r2SCAN run on cadmoselite (CdSe) finished: calculated electronic band gap = 1.09 eV; vs experiment: band gap = 1.7 eV (300 K)